Simulation summary

With hybrid DFT (HSE06), we obtain for a (11-20)-oriented surface of PdIrBaO6 (space group P312) (5.2 Å film) (remark: doubtful: it includes the strain energy of another functional's geometry) a surface energy σ of 0.95 J/m². With DFT-PBEsol, we obtain for a (001)-oriented surface of PdV (space group P4/nmm) (11.9 Å film) (remark: doubtful) a DOS within ~0.2 eV of E_F of 1.255 states/eV per atom. With hybrid DFT (HSE06), we obtain for the (010) surface of MgTe2 (space group Pnnm) (17.6 Å film) a theoretical min. direct gap of 1.418 eV. With DFT (r2SCAN), we obtain for substitutional Al on the Zn site (AlZn) in Zn4ScCa (space group F-43m) (1 in 16) a unit cell dimension a of 7.553 Å, a mean distance between the dopant and its 6 nearest neighbours of 2.685 Å and a volume change per atom of 0.512 %.